Computed values

formula & case & theory & remark & result \\
\hline
clean TiN(100) slab & C atom (bonded to H and 2 C, and to Ti of the surface; one of 2 alike) of intact adsorbed benzaldehyde, areal coverage of 0.86 per square nanometer & r2SCAN ΔSCF on r2SCAN+rVV10 geometries & not checked against measurements & core-level C 1s binding-energy shift (relative to C bonded to H and 2 C in gaseous benzaldehyde, 1.39 and 1.39 Å from its heavy neighbours, after adding the adsorbate-free surface's work function) -3.90 eV; initial-state part of the C 1s shift (relative to C bonded to H and 2 C in gaseous benzaldehyde, 1.39 and 1.39 Å from its heavy neighbours, after adding the adsorbate-free surface's work function) -1.32 eV; final-state (screening) part of the C 1s shift (relative to C bonded to H and 2 C in gaseous benzaldehyde, 1.39 and 1.39 Å from its heavy neighbours, after adding the adsorbate-free surface's work function) -2.58 eV \\
hydroxylated α-cristobalite SiO$_2$(101) (single silanols, 4.9 OH/nm²) & C atom (in C10H10ClHf; bonded to H, 2 C and Hf; one of 10 alike) of the adsorbed product of the step O-H* + HfCp2Cl2 → O-Hf(C5H5)2Cl* + HCl, areal coverage of 0.61 per square nanometer & PBEsol ΔSCF on r2SCAN+rVV10 geometries & not checked against measurements; the product may have lower forms & core-level C 1s binding-energy shift (relative to C bonded to H, 2 C and Hf in gaseous HfCp2Cl2) -0.03 eV \\
clean Mo(110) surface & C atom (bonded to H and 2 C, and to 2 Mo of the surface; one of 2 alike) of intact adsorbed pyrrole, areal coverage of 0.89 per square nanometer & RPBE ΔSCF on r2SCAN+rVV10 geometries & not checked against measurements & core-level C 1s binding-energy shift (relative to C bonded to H and 2 C in gaseous pyrrole, after adding the adsorbate-free surface's work function) -1.06 eV \\
hydroxylated (-111) face of monoclinic-phase HfO$_2$ bearing 2.3 terminal and 2.3 bridging OH groups per square nanometer & C atom (in C6H18HfN3; bonded to 3 H and N; one of 6 alike) of the adsorbed product of the step O-H* + HfCp(NMe2)3 → O-Hf(NMe2)3* + CpH, areal coverage of 0.76 per square nanometer & PBEsol ΔSCF on r2SCAN+rVV10 geometries & not checked against measurements; the product may have lower forms & core-level C 1s binding-energy shift (relative to C bonded to 3 H and N in gaseous HfCp(NMe2)3) -0.04 eV \\
bare α-Al2O3(0001) & C atom (bonded to 3 H and C; 2.7 Å above the adsorbate-free surface's top heavy atom) of intact adsorbed Ru(EtCp)2, coverage 0.73 per nm² & PBEsol ΔSCF on r2SCAN+rVV10 geometries & not checked against measurements & core-level C 1s binding-energy shift (relative to C bonded to 3 H and C in gaseous Ru(EtCp)2) 0.35 eV \\
4H-SiC with SiO$_2$ films on its polar faces & C atom (bonded to 1 C at 1.66 Å and 3 Si at 1.92 to 1.93 Å; bonded to the added C; 5.8 Å into the 4H-SiC from the interface at the C face (000-1) of 4H-SiC) at C on Si's site (charge 0; 6.4 Å into the 4H-SiC from the interface at the C face (000-1) of 4H-SiC) in a stack & PBEsol ΔSCF on HSE06 geometries & atoms' shifts narrowly missed their lab check; one small model of the interface & core-level C 1s binding-energy shift (relative to the mean line inside the 4H-SiC without the defect) 0.60 eV; initial-state part of the C 1s shift (relative to the mean line inside the 4H-SiC without the defect) 0.71 eV; final-state (screening) part of the C 1s shift (relative to the mean line inside the 4H-SiC without the defect) -0.11 eV \\
(111)-oriented CoSi$_2$ with a bare surface ending in the atomic planes Si, Co, Si & C atom (bonded to H and 2 C; one of 5 alike) of intact adsorbed MgCp2, areal coverage of 0.91 per square nanometer & r2SCAN ΔSCF on r2SCAN+rVV10 geometries & not checked against measurements; partly dissociated, with a bond stretched by over 18% & core-level C 1s binding-energy shift (relative to C bonded to H, 2 C and Mg in gaseous MgCp2, after adding the adsorbate-free surface's work function) -0.58 eV; initial-state part of the C 1s shift (relative to C bonded to H, 2 C and Mg in gaseous MgCp2, after adding the adsorbate-free surface's work function) 2.01 eV; final-state (screening) part of the C 1s shift (relative to C bonded to H, 2 C and Mg in gaseous MgCp2, after adding the adsorbate-free surface's work function) -2.59 eV \\
clean Ir(111) surface & C atom (in CH3; bonded to 3 H, and to Ir of the surface) of the adsorbed product of the step SiMe3* → SiMe2* + Me* (earlier: SiMe3(NMe2) dissociates at its bond to NMe2), areal coverage of 0.98 per square nanometer & r2SCAN ΔSCF on r2SCAN+rVV10 geometries & not checked against measurements; the product may have lower forms & core-level C 1s binding-energy shift (relative to C bonded to 3 H and Si in gaseous SiMe3(NMe2), after adding the adsorbate-free surface's work function) -1.31 eV; initial-state part of the C 1s shift (relative to C bonded to 3 H and Si in gaseous SiMe3(NMe2), after adding the adsorbate-free surface's work function) 1.71 eV; final-state (screening) part of the C 1s shift (relative to C bonded to 3 H and Si in gaseous SiMe3(NMe2), after adding the adsorbate-free surface's work function) -3.02 eV \\
bare Si(100), with buckled dimers (p(2×2)) & C atom (bonded to 2 H and 2 C) of intact adsorbed EtCOOH, coverage 0.85 per nm² & r2SCAN ΔSCF on r2SCAN+rVV10 geometries & not checked against measurements & core-level C 1s binding-energy shift (relative to C bonded to 2 H and 2 C in gaseous EtCOOH) -1.94 eV; initial-state part of the C 1s shift (relative to C bonded to 2 H and 2 C in gaseous EtCOOH) -0.08 eV; final-state (screening) part of the C 1s shift (relative to C bonded to 2 H and 2 C in gaseous EtCOOH) -1.86 eV \\
bare amorphous InGaZnO4 & C atom (in C4H10Ga; bonded to 2 H, C and Ga; C-C 1.53 Å, C-Ga 1.96 Å) of reacted GaEt3 (split into C4H10Ga (on O) and C2H5 (on Ga)), coverage 0.86 per nm² & r2SCAN ΔSCF on r2SCAN+rVV10 geometries & not checked against measurements; one small patch, and a learned potential made the glass; other products may be lower & core-level C 1s binding-energy shift (relative to C bonded to 2 H, C and Ga in gaseous GaEt3) -0.46 eV; initial-state part of the C 1s shift (relative to C bonded to 2 H, C and Ga in gaseous GaEt3) 0.61 eV; final-state (screening) part of the C 1s shift (relative to C bonded to 2 H, C and Ga in gaseous GaEt3) -1.07 eV \\
bare Ru(0001) & C atom (bonded to 2 O and C) of intact adsorbed EtCOOH, coverage 0.99 per nm² & r2SCAN ΔSCF on r2SCAN+rVV10 geometries & not checked against measurements & core-level C 1s binding-energy shift (relative to C bonded to 2 O and C in gaseous EtCOOH, after adding the adsorbate-free surface's work function) -2.38 eV; initial-state part of the C 1s shift (relative to C bonded to 2 O and C in gaseous EtCOOH, after adding the adsorbate-free surface's work function) 1.65 eV; final-state (screening) part of the C 1s shift (relative to C bonded to 2 O and C in gaseous EtCOOH, after adding the adsorbate-free surface's work function) -4.03 eV \\
clean RuAl(110) slab & C atom (bonded to 3 H and Si; one of 3 alike) of intact adsorbed SiMe3(NMe2), areal coverage of 1.00 per square nanometer & RPBE ΔSCF on r2SCAN+rVV10 geometries & not checked against measurements; the hole is probably overscreened in this small cell; a charge-transfer final state, so the main line may lie higher & core-level C 1s binding-energy shift (relative to C bonded to 3 H and Si in gaseous SiMe3(NMe2), after adding the adsorbate-free surface's work function) 0.07 eV \\
bare Ge(100), with buckled dimers (p(2×2)) & C atom (in CH3; bonded to 3 H, and to Ge of the surface) of reacted AlMe3 (split into C2H6Al (on Ge) and CH3 (on Ge)), coverage 0.78 per nm² & HSE06 ΔSCF on r2SCAN+rVV10 geometries & not checked against measurements; other products may be lower & core-level C 1s binding-energy shift (relative to C bonded to 3 H and Al in gaseous AlMe3) -0.92 eV \\
bare monoclinic ZrO2(-111) & C atom (bonded to 3 H and Si; one of 6 alike) of intact adsorbed SiMe3(NHSiMe3), coverage 0.75 per nm² & r2SCAN ΔSCF on r2SCAN+rVV10 geometries & not checked against measurements; at best metastable, as a reacted form is lower & core-level C 1s binding-energy shift (relative to C bonded to 3 H and Si in gaseous SiMe3(NHSiMe3)) -0.01 eV; initial-state part of the C 1s shift (relative to C bonded to 3 H and Si in gaseous SiMe3(NHSiMe3)) 0.91 eV; final-state (screening) part of the C 1s shift (relative to C bonded to 3 H and Si in gaseous SiMe3(NHSiMe3)) -0.92 eV \\
β-Si$_3$N$_4$ (0001) surface without adsorbates & C atom (in CH3; bonded to 3 H, and to Si of the surface; one of 2 alike) of reacted AlMe2Cl (split into Al (on N), 2 × CH3 (on Si) and Cl (on Si)), areal coverage of 0.67 per square nanometer & PBEsol ΔSCF on r2SCAN+rVV10 geometries & not checked against measurements; the surface is metastable, as it has a lower form; other products may be lower & core-level C 1s binding-energy shift (relative to C bonded to 3 H and Al in gaseous AlMe2Cl) -0.55 eV \\
clean GaN(10-10) slab & C atom (in C4H12NSi; bonded to 3 H and N; one of 2 alike) of reacted SiMe3(NMe2) (split into C4H12NSi (on Ga and N) and CH3 (on Ga)), areal coverage of 1.01 per square nanometer & PBEsol ΔSCF on r2SCAN+rVV10 geometries & not checked against measurements; other products may be lower & core-level C 1s binding-energy shift (relative to C bonded to 3 H and N in gaseous SiMe3(NMe2)) 0.05 eV \\